Calculated properties

When YCl3 (yttrium chloride) (space group #176) is calculated with r²SCAN, the incompressibility is 31 GPa.

We ran r2SCAN+rVV10 on HgTl4SeS2 (space group #72) and found that its incompressibility is 31 GPa.

When C14 Mn2Sc (spin-paired calculation) is calculated with r²SCAN, the incompressibility is 183 GPa.

We ran r2SCAN+U on NiBa2F6 (space group #139) and found that its incompressibility is 69 GPa.

When calcite-type iron carbonate is calculated with r²SCAN, the incompressibility is 124 GPa. In the lab, it shows a bulk modulus of 123.7 GPa (siderite, isotropic polycrystal average).

When Al2Cu3 (space group #164) is calculated with r²SCAN, the incompressibility is 124 GPa.

We ran r²SCAN on Be4CuLi (space group #186) and found that its incompressibility is 103 GPa.

We ran r2SCAN+rVV10 on NiRb2C2 (space group #164) and found that its incompressibility is 38 GPa.

When CrMn2TlO6 (space group #63) is calculated with r2SCAN+rVV10, the incompressibility is 73 GPa.

When Ga3Eu2Ge (space group #191) is calculated with r²SCAN, the incompressibility is 55 GPa.

We ran GGA-PBE on Pd2PbO4 (space group #88) and found that its incompressibility is 100 GPa.

When Li3BN2 (space group P42/mnm) is calculated with GGA-PBE, the incompressibility is 71 GPa.